DFT results

Crystal  Symmetry  Theory  Mean electron effective mass [m_e]
InLiCs2Cl6  P4/mmm  revPBE+D3(BJ)  0.63